First-principles data

Within DFT-HSE06, Rh(B) in zinc-blende BP (F-43m) (remark: a charge may not be stable) is found to have a highest stable charge of 2 e.
B on Si's site next to P on Si's site in β-Si3N4 (P63/m) (charge +1, C1 symmetry) was studied in PBEsol at r2SCAN's lattice (remark: the defect has a further local mode, which wasn't calculated), where its mean distance from P to 4 N neighbours (for the defect's P, 84-site cell, one k-point) equals 1.667 Å and its mean distance from B to 2 N neighbours (for the defect's B, 84-site cell, one k-point) equals 1.576 Å.
The V(Si)–Ti(Hf) center in zircon-type HfSiO4 (charge -1, spin 1/2, about C2v symmetry, nucleus: Hf with 8 O at 2.10 to 2.26 Å, 4.78 Å from the atom with the most spin, mean of 2 alike) was studied in r2SCAN on HSE06 geometries, where its net spin on the atom (in its Voronoi cell) equals -0.001 electrons.
The V(O)–Sc(Hf) center in monoclinic HfO2 (P21/c) (3-fold Hf-coordinated O site, mean distance 2.08 Å, total magnetic moment 1 μB for q = +2 and 0 μB for q = +1) was studied in DD-r2SCAN (remark: the host also self-traps holes; such values missed their lab check), where its vertical photoionization energy (hole release from charge +2) equals 2.26 eV.
Within RPBE//r2SCAN+rVV10, the reaction In(OH)3* → In vacancy + In(OH)3(g) at a top In atom (originally bonded to 6 F) on InF3(01-12) (1.17 nm² cell) (remark: not checked against measurements) is found to have a desorption energy of the etch product of 3.51 eV.
Within DFT-HSE06, substitutional F on the O site in amorphous Ga-Zn-O (Ga:Zn = 5:1) (on a threefold-coordinated O site with Ga neighbors at 1.85, 1.86 and 1.96 Å in the pristine host) (remark: a learned potential made the glass; not checked against measurements; one site in one model; one of its charges may have a lower form; may include the glass's own relaxation; includes a lasting rearrangement of the glass) is found to have a transition level below conduction band (+1/-1) of -0.35 eV.
Cl on C's site in C (Fd-3m) (net spin 3 μB at charge 0 and 2 μB at charge -1) was studied in DFT-r2SCAN (remark: the spin is unsure; such values missed their lab check), where its relaxation energy (charge 0, from the geometry of charge -1) equals 0.41 eV, its Huang Rhys factor (charge 0, from the geometry of charge -1) equals 7.5, its effective phonon energy (charge 0, along the 0/-1 configuration coordinate) equals 54 meV, its relaxation energy (charge -1, from the geometry of charge 0) equals 0.40 eV, its Huang Rhys factor (charge -1, from the geometry of charge 0) equals 6.7 and its effective phonon energy (charge -1, along the 0/-1 configuration coordinate) equals 60 meV.
Within transition-state theory on r2SCAN+rVV10, the reaction Si-O + NH3 → Si-NH2 + H-O of one molecule with one Si-O bond in a-SiO_x with x = 1.5 (simulation cell: Si44O66) (for one 1.63 Å Si–O bond selected for low product energy, attacked Si coordinated by 4 O, leaving O by 2 Si, Si–O–Si angle 153°) (remark: not checked against measurements; the glass is a bond-switching model; no tunnelling or back reaction) is found to have a log10 of the prefactor in s⁻¹ (including the zero-point term, 900 °C) of 12.2.
a shorted capacitor of tetragonal (P4mm) PbZr0.5Ti0.5O3 (001) between Ag(001) electrodes (16 cation planes thick, ending in (Zr,Ti)O2 below and PbO above, ordered alloy, fcc Ag strained to fit the film, single domain) was studied in r2SCAN+rVV10 (remark: not checked against measurements; sensitive to the k-mesh; an interface reacted), where its difference between the polarities in the two interfaces' mean electron barrier (polarized up minus down) equals 0.70 eV.
Randomly located aluminum vacancy defects (V_Al) in Al1 Ru1 (Pm-3m) (defect site fraction 11.8/100 overall, 24% on Al sites, spin-polarized with FM initial guess) was studied in DFT-PBEsol (remark: relaxed without spin), where its density equals 8.14 g/cm³ and its volume change from the perfect crystal with as many sites (uncertain by 0.5 points or more) equals -5.9 %.
Within r2SCAN+rVV10//rev-vdW-DF2, the TaCl5 adsorbate on the Si termination of TaSi2(10-12) with an existing N(CH3)2 adlayer (3.9 N(CH3)2 nm⁻²) (surface cell area 1.53 nm²) (remark: the same calculation in rev-vdW-DF2 missed its lab check on clean surfaces; it binds differently on the clean surface) is found to have a change in adsorption energy from the clean surface (positive if weaker) of 1.15 eV.
the reaction Ru(cymene)(chd)* → Ru(cymene)* + chd* on Ru(0001) precovered with 10.1 H per nm² (1.59 nm² cell, chd: 1,3-cyclohexadiene, cymene: p-cymene) was studied in harmonic transition-state theory on r2SCAN+rVV10//rev-vdW-DF2 (remark: the same calculation in rev-vdW-DF2 missed its lab check on clean surfaces' barriers; the layer rearranges into a higher form than its reference, and a lower one may exist; the search may have missed a lower arrangement of the layer; the path may rise further; only an estimate, as no saddle converged; may be too fast, as any rise to the separated fragments isn't counted), where its log10 of the forward rate constant in s⁻¹ (200 °C) equals 0.1, its log10 of the forward rate constant in s⁻¹ (300 °C) equals 2.4 and its log10 of the forward rate constant in s⁻¹ (400 °C) equals 4.0.
Zn on Al's site next to Zn on Al's site in wurtzite AlN (P63mc) (in its lowest form at each charge) was studied in DFT-r2SCAN (remark: not checked against measurements), where its lowest principal value of the elastic dipole (positive if it expands the crystal) (charge 0) equals 6.0 eV, its middle principal value of the elastic dipole (positive if it expands the crystal) (charge 0) equals 7.2 eV and its highest principal value of the elastic dipole (positive if it expands the crystal) (charge 0) equals 12.3 eV.
The reaction 1/2 I2(g) → I(surface) on initially bare Rh(111), after adsorbing 8.0 I per nm² (0.75 nm² cell) was studied in RPBE//r2SCAN+rVV10 (remark: r2SCAN+rVV10 missed its lab check; r2SCAN+rVV10's magnetism here may be an artefact), where its mean reaction energy (from zero up to this coverage) equals -0.72 eV and its mean reaction energy (from 5.4 per nm² up to this coverage) equals 0.75 eV.
An O atom (bonded to 4 In at 2.07 to 2.36 Å) in amorphous indium gallium oxide with an atomic In:Ga ratio of 3:1 (melt-quench model no. 8, without defects) was studied in HSE06 on r2SCAN geometries (remark: such values missed their lab check; a learned potential made the glass), where its quadrupole coupling C_Q of ¹⁷O equals -1.65 MHz.
The reaction Si-O + HCl → Si-Cl + H-O of one molecule with one Si-O bond in amorphous SiO2 of ordinary density, built by bond switching (at one 1.62 Å bond picked as typical, with the attacked Si bonded to 4 O, and the leaving O to 2 Si at an angle of 127° to the bond, before the molecule comes) was studied in r2SCAN+rVV10 (remark: the glass is a bond-switching model), where its Bader charge of the attacked Si equals 3.26 e and its Bader charge of the leaving O equals -1.64 e.
Within harmonic transition-state theory on r2SCAN+rVV10//rev-vdW-DF2, the reaction CH3N(CH3)CH2CH2NCH3* → CH3N(CH3)CH2CH2NCH2* + H* on Al-terminated NiAl(100) (remark: the same calculation in rev-vdW-DF2 missed its lab check on barriers; the barrier may be too low, as DFT didn't follow the whole path) is found to have a log10 of the forward rate constant in s⁻¹ (200 °C) of 3.6, a log10 of the forward rate constant in s⁻¹ (300 °C) of 5.2, a log10 of the forward rate constant in s⁻¹ (400 °C) of 6.4 and a log10 of the backward rate constant in s⁻¹ (300 °C, per site at unit coverages) of -0.1.
Within DFT-PBEsol, a freestanding 1.13-nm-thick (111)-oriented thin film of Pt (Fm-3m) (5 layers of atoms, upper face decorated with ordered oxygen adatoms at an areal density of 7.5 nm⁻²) (remark: not checked against measurements) is found to have an adsorption energy per O atom (against ½ O2, negative if bound, without zero-point energy) of -1.14 eV.
The band of the O-H stretch of hydrogen-bonded OH bonded to Si (one mode per cell) at the reacting site before the step O-H* + O-MoO2Cl* → (O)2MoO2* + HCl (earlier: MoO2Cl2 binds at O-H and loses Cl as HCl) on Si(100)-(2×1) with 0.5 ML OH and 0.5 ML H (one of each on every dimer, OH all on one side of the row) (cell area 1.2 nm²) was studied in r2SCAN+rVV10 (remark: not checked against measurements), where its infrared intensity (per cell, field normal to the surface) equals 75 km/mol.
Within r2SCAN+rVV10 with HSE06 band edges, Cr(As) in alpha-As2Se3 (4e Wyckoff site, 3 Se neighbours, mean distance 2.42 Å) (remark: less sure for a partly filled d or f shell; this method missed its lab check) is found to have a transition level above valence band (+1/0) of 0.16 eV, a transition level below conduction band (+1/0) of 1.84 eV, a transition level above valence band (0/-1) of 1.41 eV and a transition level below conduction band (0/-1) of 0.59 eV.
A C atom (bonded to O and 3 C) of intact adsorbed tBuOH on bare Ir(111) (coverage 0.98 per nm²) was studied in r2SCAN ΔSCF on r2SCAN+rVV10 geometries (remark: its lab check passed, but had no case like this), where its core-level C 1s binding energy (from the Fermi level, calibrated to one measured line) equals 286.44 eV.
The reaction Si-O + NH3 → Si-NH2 + H-O of one molecule with one Si-O bond in amorphous Y2Si2O7 (mean over 3 typical bonds) was studied in rev-vdW-DF2 on r2SCAN+rVV10 geometries (remark: the same calculation in r2SCAN+rVV10 missed its lab check on reaction energies; a learned potential made the glass; the search is unsure in glasses with a metal; at some sites it includes a lasting rearrangement of the glass), where its reaction energy (from the free gas and the empty glass, negative if favourable) equals 1.42 eV.
Mode I cleavage on (111) in O2 Ti1 (P42/mnm) (rutile-type, corrugated fracture surface, 0.24 Å interlock between the two sides, O-terminated both sides) was studied in DFT-r2SCAN (remark: this cut was chosen for its relaxed work, and a flat one may break fewer bonds), where its rigid separation energy (at a rigid opening of 0.15 Å) equals 0.198 J/m², its rigid separation energy (at a rigid opening of 0.3 Å) equals 0.659 J/m², its rigid separation energy (at a rigid opening of 0.45 Å) equals 1.234 J/m², its rigid separation energy (at a rigid opening of 0.52 Å) equals 1.517 J/m², its rigid separation energy (at a rigid opening of 0.6 Å) equals 1.841 J/m² and its rigid separation energy (at a rigid opening of 0.8 Å) equals 2.618 J/m².
An O atom (neighbours Zn at 2.05 Å (which has 5 O), In at 2.14 Å (5 O), In at 2.17 Å (6 O), In at 2.17 Å (5 O); 3.39 Å from the defect) at an O vacancy (charge +2; the missing O was bonded to 3 In and 1 Zn; nearest metals Zn at 1.3 Å, In at 2.3 Å, In at 2.4 Å, In at 2.9 Å and Zn at 3.2 Å) in amorphous indium zinc oxide with an atomic In:Zn ratio of 5:1 (1 eV broadening, energies calibrated against the measured ZnO peak) was studied in LAK with a full core hole on r2SCAN geometries (remark: such values missed their lab check; a learned potential made the glass; includes a lasting rearrangement of the glass), where its onset of the O K-edge absorption (where the cross-section reaches 0.25 Mb) equals 531.52 eV, its centroid of the O K-edge absorption (over 528 to 548 eV) equals 538.21 eV, its peak energy of the O K-edge absorption (1st of 3 peaks) equals 533.3 eV, its peak energy of the O K-edge absorption (2nd of 3 peaks) equals 535.5 eV and its peak energy of the O K-edge absorption (3rd of 3 peaks) equals 540.3 eV.
C(i) migration in N6 Ta5 (P63/mcm) (at the rate-limiting saddle point for three-dimensional migration, C adjacent to 3 N and 4 Ta, while at equilibrium C replaces one N and pushes it off its site) was studied in DFT-r2SCAN (remark: the real crystal is probably full of vacancies, unlike this ideal one), where its Bader charge of C equals -1.08 e and its Bader volume of C equals 7.3 Å³.
Within binary-encounter-Bethe (BEB) theory on G0W0 levels//ωB97X-D3(BJ), gaseous TaOCl2 (name: dichlorooxotantalum) (remark: not checked against measurements) is found to have a total electron-impact ionization cross section at 70 eV of 12.5 Å², a total electron-impact ionization cross section at 100 eV of 12.1 Å², a total electron-impact ionization cross section at 200 eV of 9.68 Å², a total electron-impact ionization cross section at 500 eV of 5.70 Å² and a total electron-impact ionization cross section at 1000 eV of 3.46 Å².
Within LDA on PBEsol geometries, W randomly substituted for Ti in Si2 Ti1 (Fddd) (Ti-site fraction 19%, overall site fraction 6.2/100) is found to have a density of states at the Fermi level of 0.23 states/(eV atom).
Within RPBE//rev-vdW-DF2, the reaction Hf(CH3O)(MeCp)2(CH3)* → Hf(CH3O)(MeCp)2(CH2)* + H* on Hf/N-terminated HfN(100) (remark: the reactant is unbound in this method, so this means little) is found to have an activation barrier from the adsorbed reactant of 1.16 eV.
An O atom (bonded to 3 Ga; to 4 Ga without the defect; 2.36 Å from the defect) at interstitial H (charge -1; as a hydroxyl; nearest metals Ga at 2.3 Å, Ga at 2.3 Å, Ga at 2.4 Å, Ga at 2.5 Å and Ga at 2.9 Å) in amorphous Ga2O3 was studied in DFT-r2SCAN (remark: such values missed their lab check; a learned potential made the glass; metals trap two of the electrons; includes a lasting rearrangement of the glass), where its quadrupole coupling C_Q of ¹⁷O equals 4.26 MHz and its field-gradient asymmetry η equals 0.24.
Within PBEsol on rescaled r2SCAN geometries, a freestanding 1.16-nm-thick (111)-oriented thin film of C1 Ta1 (Fm-3m) (9-layer slab, Ta-terminated on both sides) (remark: this method missed its lab check on elements' work functions) is found to have a work function of 4.81 eV.
a regular Si-Si bond with added H and F near the interface of SiO2 on Si(001) (model 3) (1.6 Å into the Si from interface 1) was studied in DFT-HSE06 (remark: one site in one model; one charge is only metastable; the passivant doesn't stay bonded at the defect; the defect moves or rebonds away from this site; its depth differs with its charge; this method missed its lab check), where its transition level above valence band of Si (+2/+1) equals -0.64 eV.
the PCl(NiPr2)⁻ + Cl dissociation channel of electron attachment to an isolated PCl2(NiPr2) molecule was studied in PBE0-D3(BJ)//ωB97X-D3(BJ) (remark: not checked against measurements), where its thermochemical threshold energy at 0 K equals 2.29 eV.